First-principles data

YAu3P (No. 99) by PET-OMat-S (machine-learned potential) => arithmetic mean of the Voigt and Reuss shear moduli 12.82 GPa, Hill Young's modulus EH 36.60 GPa, second-order elastic constant C11 121.7 GPa, second-order elastic constant C12 108.2 GPa, second-order elastic constant C13 79.48 GPa, second-order elastic constant C33 75.30 GPa
RbK3In4Pb2Sn2 (I4mm) by MACE-MPA-0 (machine-learned potential) => arithmetic mean of the Voigt and Reuss shear moduli 8.05 GPa, Hill Young's modulus EH 20.59 GPa, ω_max(Γ) of the simulation cell 113.1 1/cm, ΔH_mix relative to Rb2In2PbSn (P4mm) and K2In2PbSn (P4mm) -0.647 meV/atom, Poisson's ratio (Hill) 0.279, polycrystalline longitudinal sound velocity 2.296 km s⁻¹
LiAg2NbSe3S (Cm) by PBEsol => arithmetic mean of the Voigt and Reuss shear moduli 9.16 GPa, Hill Young's modulus EH 23.68 GPa, ω_max(Γ) of the simulation cell 421.8 1/cm, ΔH_mix relative to LiAg2NbSe4 (P-42m) and LiAg2NbS4 (P-42m) -2.085 meV/atom, Poisson's ratio (Hill) 0.292, polycrystalline longitudinal sound velocity 2.676 km s⁻¹
half-Heusler NaCdAs by PBEsol => arithmetic mean of the Voigt and Reuss shear moduli 25.44 GPa, Hill Young's modulus EH 64.14 GPa, second-order elastic constant C11 80.77 GPa, second-order elastic constant C12 26.57 GPa, second-order elastic constant C44 24.39 GPa, Poisson's ratio (Hill) 0.261
Cs3Ag2Cl (No. 123) by SevenNet-l3i5 (machine-learned potential) => arithmetic mean of the Voigt and Reuss shear moduli 4.18 GPa, Hill Young's modulus EH 11.14 GPa, second-order elastic constant C11 22.15 GPa, second-order elastic constant C12 3.23 GPa, second-order elastic constant C13 7.43 GPa, second-order elastic constant C33 19.27 GPa
tetragonal zircon bismuth vanadate by PBEsol => arithmetic mean of the Voigt and Reuss shear moduli 37.15 GPa, Hill Young's modulus EH 101.2 GPa, second-order elastic constant C11 202.0 GPa, second-order elastic constant C12 44.92 GPa, second-order elastic constant C13 89.20 GPa, second-order elastic constant C33 284.5 GPa
FeNi2HgN (P4/mmm) by SevenNet-l3i5 (machine-learned potential) => arithmetic mean of the Voigt and Reuss shear moduli 53.51 GPa, Hill Young's modulus EH 147.5 GPa, second-order elastic constant C11 275.7 GPa, second-order elastic constant C12 170.9 GPa, second-order elastic constant C13 149.0 GPa, second-order elastic constant C33 335.3 GPa
PdCuIn4 (I422) by PBEsol => arithmetic mean of the Voigt and Reuss shear moduli 22.34 GPa, Hill Young's modulus EH 61.80 GPa, second-order elastic constant C11 125.0 GPa, second-order elastic constant C12 70.73 GPa, second-order elastic constant C13 73.88 GPa, second-order elastic constant C33 106.8 GPa
LaZnAl2Si (No. 107) by MACE-MPA-0 (machine-learned potential) => arithmetic mean of the Voigt and Reuss shear moduli 41.80 GPa, Hill Young's modulus EH 107.8 GPa, second-order elastic constant C11 131.6 GPa, second-order elastic constant C12 57.54 GPa, second-order elastic constant C13 64.50 GPa, second-order elastic constant C33 130.4 GPa
CsNa2SbO4 (No. 121) by PBEsol => arithmetic mean of the Voigt and Reuss shear moduli 17.86 GPa, Hill Young's modulus EH 46.46 GPa, second-order elastic constant C11 78.61 GPa, second-order elastic constant C12 30.32 GPa, second-order elastic constant C13 25.90 GPa
LaIn2BiTe3S (Pm) by PET-OMat-S (machine-learned potential) => arithmetic mean of the Voigt and Reuss shear moduli 10.27 GPa, Hill Young's modulus EH 26.19 GPa, ω_max(Γ) of the simulation cell 217.1 1/cm, Poisson's ratio (Hill) 0.275, polycrystalline longitudinal sound velocity 2.381 km s⁻¹, polycrystalline transverse sound velocity 1.327 km s⁻¹
Li6YLuBi4 (No. 12) by PET-OMAD-S (machine-learned potential) => arithmetic mean of the Voigt and Reuss shear moduli 21.79 GPa, Hill Young's modulus EH 54.95 GPa, Poisson's ratio (Hill) 0.261, polycrystalline longitudinal sound velocity 3.055 km s⁻¹, polycrystalline transverse sound velocity 1.738 km s⁻¹, Debye temperature from elastic constants 205.6 K
Ga3AlSb2As2 (No. 42) by PBEsol => arithmetic mean of the Voigt and Reuss shear moduli 34.92 GPa, Hill Young's modulus EH 87.60 GPa, Poisson's ratio (Hill) 0.254, HV (empirical estimate) 5.273 GPa, polycrystalline longitudinal sound velocity 4.559 km s⁻¹, polycrystalline transverse sound velocity 2.617 km s⁻¹
MoWAu8 (No. 65) by EAM (force field) => arithmetic mean of the Voigt and Reuss shear moduli 28.65 GPa, Hill Young's modulus EH 81.04 GPa, Poisson's ratio (Hill) 0.414, polycrystalline longitudinal sound velocity 3.302 km s⁻¹, polycrystalline transverse sound velocity 1.264 km s⁻¹, Debye temperature from elastic constants 165.4 K
SrAgLaIn (No. 99) by PET-MAD-S 1.6 (machine-learned potential) => arithmetic mean of the Voigt and Reuss shear moduli 16.39 GPa, Hill Young's modulus EH 42.86 GPa, second-order elastic constant C11 48.05 GPa, second-order elastic constant C12 25.33 GPa, second-order elastic constant C13 32.96 GPa, second-order elastic constant C33 61.48 GPa
Ta2Nb4C3 (No. 164) by PET-OMAD-S (machine-learned potential) => arithmetic mean of the Voigt and Reuss shear moduli 77.07 GPa, Hill Young's modulus EH 205.1 GPa, second-order elastic constant C11 370.5 GPa, second-order elastic constant C12 107.4 GPa, second-order elastic constant C13 127.1 GPa, second-order elastic constant C33 354.1 GPa
FrCsBr2Cl2 (P-1) by r2SCAN => arithmetic mean of the Voigt and Reuss shear moduli 4.68 GPa, Hill Young's modulus EH 12.00 GPa, ω_max(Γ) of the simulation cell 236.4 1/cm, ΔH_mix relative to FrBrCl (C2/m) and CsBrCl (C2/m) 0.932 meV/atom, Poisson's ratio (Hill) 0.282, polycrystalline longitudinal sound velocity 2.023 km s⁻¹
vacancy-ordered double perovskite cesium zirconium bromide by PET-OMat-S (machine-learned potential) => arithmetic mean of the Voigt and Reuss shear moduli 3.67 GPa, Hill Young's modulus EH 9.62 GPa, second-order elastic constant C11 12.14 GPa, second-order elastic constant C12 6.64 GPa, second-order elastic constant C44 4.45 GPa, Poisson's ratio (Hill) 0.311
K3RbSnGeAs4 (No. 1) by MACE-MPA-0 (machine-learned potential) => arithmetic mean of the Voigt and Reuss shear moduli 5.54 GPa, Hill Young's modulus EH 15.30 GPa, ω_max(Γ) of the simulation cell 219.4 1/cm, ΔH_mix relative to K3RbGe2As4 (Cm) and K3RbSn2As4 (Cm) 4.783 meV/atom, Poisson's ratio (Hill) 0.382, polycrystalline longitudinal sound velocity 2.915 km s⁻¹
Gd3TiO (P-4m2) by MACE-MPA-0 (machine-learned potential) => arithmetic mean of the Voigt and Reuss shear moduli 35.89 GPa, Hill Young's modulus EH 92.22 GPa, ω_max(Γ) of the simulation cell 380.6 1/cm, Poisson's ratio (Hill) 0.285, polycrystalline longitudinal sound velocity 3.890 km s⁻¹, polycrystalline transverse sound velocity 2.134 km s⁻¹
W8Al3B (No. 89) by PET-OMat-S (machine-learned potential) => arithmetic mean of the Voigt and Reuss shear moduli 106.9 GPa, Hill Young's modulus EH 278.6 GPa, ω_max(Γ) of the simulation cell 554.5 1/cm, ΔH_mix relative to W2B (I4/mcm) and W2Al (I4/mcm) 33.29 meV/atom, Poisson's ratio (Hill) 0.303, polycrystalline longitudinal sound velocity 5.079 km s⁻¹
SrNiZnAl2 (I4mm) by PET-OMat-S (machine-learned potential) => arithmetic mean of the Voigt and Reuss shear moduli 29.69 GPa, Hill Young's modulus EH 76.80 GPa, second-order elastic constant C11 92.55 GPa, second-order elastic constant C12 42.45 GPa, second-order elastic constant C13 48.35 GPa, second-order elastic constant C33 94.05 GPa
SrCaO2 (No. 166) by PET-OMat-S (machine-learned potential) => arithmetic mean of the Voigt and Reuss shear moduli 61.00 GPa, Hill Young's modulus EH 150.0 GPa, second-order elastic constant C11 171.3 GPa, second-order elastic constant C12 53.79 GPa, second-order elastic constant C13 51.18 GPa, second-order elastic constant C33 176.5 GPa
V8MoWAl2 (I4/mmm) by PET-OMat-S (machine-learned potential) => arithmetic mean of the Voigt and Reuss shear moduli 53.81 GPa, Hill Young's modulus EH 146.0 GPa, ω_max(Γ) of the simulation cell 344.0 1/cm, ΔH_mix relative to V4MoAl (P4/mmm) and V4WAl (P4/mmm) 0.450 meV/atom, Poisson's ratio (Hill) 0.356, polycrystalline longitudinal sound velocity 5.774 km s⁻¹
TiVGaAl (No. 47) by MACE-MPA-0 (machine-learned potential) => arithmetic mean of the Voigt and Reuss shear moduli 67.29 GPa, Hill Young's modulus EH 173.2 GPa, Poisson's ratio (Hill) 0.287, polycrystalline longitudinal sound velocity 6.444 km s⁻¹, polycrystalline transverse sound velocity 3.523 km s⁻¹, Debye temperature from elastic constants 474.6 K
SnSb4Te7 (No. 164) by LDA => arithmetic mean of the Voigt and Reuss shear moduli 28.50 GPa, Hill Young's modulus EH 70.43 GPa, second-order elastic constant C11 87.91 GPa, second-order elastic constant C12 21.44 GPa, second-order elastic constant C13 31.25 GPa, second-order elastic constant C33 59.42 GPa
Y4ZnGe3 (No. 123) by PET-OMat-S (machine-learned potential) => arithmetic mean of the Voigt and Reuss shear moduli 13.60 GPa, Hill Young's modulus EH 38.17 GPa, second-order elastic constant C11 83.62 GPa, second-order elastic constant C12 46.69 GPa, second-order elastic constant C13 61.79 GPa, second-order elastic constant C33 89.20 GPa
Sr2Sc2O5 (C2/m) by SevenNet-0 (machine-learned potential) => arithmetic mean of the Voigt and Reuss shear moduli 41.41 GPa, Hill Young's modulus EH 105.3 GPa, Poisson's ratio (Hill) 0.271, polycrystalline longitudinal sound velocity 5.614 km s⁻¹, polycrystalline transverse sound velocity 3.146 km s⁻¹, Debye temperature from elastic constants 420.7 K
In5P4As (No. 119) by GFN1-xTB (tight binding) => arithmetic mean of the Voigt and Reuss shear moduli 22.87 GPa, Hill Young's modulus EH 61.36 GPa, second-order elastic constant C11 100.8 GPa, second-order elastic constant C12 38.96 GPa, second-order elastic constant C13 53.73 GPa, second-order elastic constant C33 85.65 GPa
In2BiSb (No. 115) by PET-OMAD-S (machine-learned potential) => arithmetic mean of the Voigt and Reuss shear moduli 17.61 GPa, Hill Young's modulus EH 45.51 GPa, ω_max(Γ) of the simulation cell 167.2 1/cm, ΔH_mix relative to InSb (F-43m) and InBi (F-43m) 4.609 meV/atom, Poisson's ratio (Hill) 0.292, polycrystalline longitudinal sound velocity 3.054 km s⁻¹
Mg3Sc4Rh (No. 123) by SevenNet-l3i5 (machine-learned potential) => arithmetic mean of the Voigt and Reuss shear moduli 11.59 GPa, Hill Young's modulus EH 32.27 GPa, second-order elastic constant C11 74.72 GPa, second-order elastic constant C12 44.59 GPa, second-order elastic constant C13 45.93 GPa, second-order elastic constant C33 47.31 GPa
ScWO4 (No. 65) by MACE-MPA-0 (machine-learned potential) (remark: doubtful: it relaxed to a cell whose proportions differ from the given one's by over 8%) => arithmetic mean of the Voigt and Reuss shear moduli 82.99 GPa, Hill Young's modulus EH 216.6 GPa, Poisson's ratio (Hill) 0.305, polycrystalline longitudinal sound velocity 6.700 km s⁻¹, polycrystalline transverse sound velocity 3.550 km s⁻¹, Debye temperature from elastic constants 511.6 K